With DD-PBE0, we obtain for rhombohedral Ba2LaTaO6 [R-3, no. 148] a calculated direct gap E_g,dir of 5.823 eV. With rVV10, we obtain for C4O6 [P21/c] (at 4 GPa) a calculated direct gap E_g,dir of 3.487 eV. With HSE12s, we obtain for orthorhombic Cd2Hg3S3Se2 [Imm2, no. 44] a calculated direct gap E_g,dir of 0.829 eV and a hole effective mass (harmonic mean over directions) of 0.203 m_0. Calculations on tetragonal zirconium silicate (ZrSiO4) [I41/amd, no. 141] (+2% equibiaxial strain in (110)) with TPSSh yield a calculated direct gap E_g,dir of 6.005 eV. Calculations on tetragonal K2RuO2Cl4 [I4/mmm, no. 139] with GW (G₀W₀@r2SCAN) yield a calculated direct gap E_g,dir of 4.165 eV. Calculations on tetragonal CsK4CuO2S [P4/mmm, no. 123] (using the RbK4CuO2S cell parameters) with evGW0@r2SCAN yield a calculated direct gap E_g,dir of 2.946 eV. With HSEsol, we obtain for monoclinic CaSnBr4 [C2/m, no. 12] a calculated direct gap E_g,dir of 3.307 eV. Calculations on orthorhombic molybdenum trisulfide (MoS3) [Pnma, no. 62] with rSCAN yield a calculated direct gap E_g,dir of 1.302 eV. Calculations on orthorhombic Sr4OSe3 [Pmmm, no. 47] with r2SCANh+SOC yield a calculated direct gap E_g,dir of 2.817 eV. With revPBE0, we obtain for Ga4BAs5 [I-4m2] (+2% uniaxial strain along [100]) a calculated direct gap E_g,dir of 1.705 eV, an E_strained − E_unstrained of 3.482 meV per atom and a longitudinal stress in uniaxial tension (+) or compression (−) of 2.604 GPa. Calculations on tetragonal Al2SnSe [I-42d, no. 122] ((110) biaxial strain, ε_∥ = +3%, ε_⊥ = 0) with GW (G₀W₀@HSE06) yield a calculated direct gap E_g,dir of 1.547 eV. With HSE06+D3(BJ), we obtain for monoclinic CoAsO4 [C2/m, no. 12] a calculated direct gap E_g,dir of 4.619 eV. With DFT-LDA, we obtain for trigonal LaHfNbO6 [P-31c, no. 163] (-0.5% equibiaxial strain in (0001)) a calculated direct gap E_g,dir of 3.832 eV. With vdW-DF3-opt1, we obtain for PdSe2I6 [P-1] (at 4 GPa) a calculated direct gap E_g,dir of 0.305 eV. With DFT (PBEsol), we obtain for cubic LiZrPtGa [F-43m, no. 216] (+4.5% equibiaxial strain in (001)) a calculated direct gap E_g,dir of 1.516 eV. Calculations on stannite-type Cu2HgSiTe4 ([100] axis strained uniaxially by +0.8%) with DFT (PBEsol) (remark: doubtful: the gap is so narrow that the bands may be crossed or inverted) yield a calculated direct gap E_g,dir of 0.029 eV. Calculations on monoclinic HgGa2Se2Te2 [C2, no. 5] with r2SCAN meta-GGA yield a calculated direct gap E_g,dir of 1.061 eV. With DFT (PBEsol), we obtain for Sr4AsSbBr2 [P2/m] a calculated direct gap E_g,dir of 0.926 eV. With HISS+SOC, we obtain for orthorhombic cesium lead bromide (CsPbBr3) [Cmcm, no. 63] (+1.2% equibiaxial strain in (010)) a calculated direct gap E_g,dir of 3.072 eV. With HSE06 hybrid DFT, we obtain for cubic GeSi2N4 [Fd-3m, no. 227] a calculated direct gap E_g,dir of 4.773 eV. Calculations on orthorhombic MgCu2SiS2Se2 [Fmm2, no. 42] with mBJ yield a calculated direct gap E_g,dir of 1.964 eV. With vdW-DF-cx, we obtain for rhombohedral GaAl3BAs5 [R3m, no. 160] ((0001) biaxial strain, ε_∥ = -2.25%, ε_⊥ = 0) a calculated direct gap E_g,dir of 0.483 eV. Calculations on double perovskite barium indium tantalate with TASK yield a calculated direct gap E_g,dir of 5.474 eV. With SOGGA11-X, we obtain for monoclinic HfPbGe2O8 [C2/m, no. 12] (using the HfSnGe2O8 cell parameters) a calculated direct gap E_g,dir of 5.263 eV.